Computed values

We ran r2SCAN on the (10-15)[1-210] symmetric tilt grain boundary in hcp Ru (pulled along its normal at 0 K with the lateral lattice held, 60-site bicrystal 2.7 Å across at its narrowest with boundaries 12 Å apart) (remark: not checked against measurements) and found that its change of theoretical tensile strength versus perfect crystal, same pulling direction, smallest cell is -32.9 %.